Calculated properties

| Crystal | Method | Remark | Result |
|---|---|---|---|
| gas-phase protolysis Ni(CH2CHCH2)Cp + (CH3)3CNH2 → Ni((CH3)3CNH)Cp + CH3CHCH2 | transition-state theory with Eckart tunneling on ωB97M-V//ωB97X-D3(BJ) | this method missed its lab check on rates; needs a change of spin, so may be far slower | log10 of the high-pressure-limit rate constant (cm³ molecule⁻¹ s⁻¹) for the triplet pathway at 100 °C -26.8; log10 of the high-pressure-limit rate constant (cm³ molecule⁻¹ s⁻¹) for the triplet pathway at 200 °C -24.3; log10 of the high-pressure-limit rate constant (cm³ molecule⁻¹ s⁻¹) for the triplet pathway at 300 °C -22.7; log10 of the high-pressure-limit rate constant (cm³ molecule⁻¹ s⁻¹) for the triplet pathway at 400 °C -21.5 |
| gas-phase protolysis Ru(CH3)Cp(CO)2 + CH3OH → Ru(CH3O)Cp(CO)2 + CH4 | transition-state theory with Eckart tunneling on PBE0-D3(BJ)//ωB97X-D3(BJ) | the same calculation in ωB97M-V missed its lab check on rates | decadic logarithm of the reaction rate constant in cm³ per molecule per second at 100 °C in the high-pressure limit -34.6; decadic logarithm of the reaction rate constant in cm³ per molecule per second at 200 °C in the high-pressure limit -30.5; decadic logarithm of the reaction rate constant in cm³ per molecule per second at 300 °C in the high-pressure limit -27.8; decadic logarithm of the reaction rate constant in cm³ per molecule per second at 400 °C in the high-pressure limit -25.8 |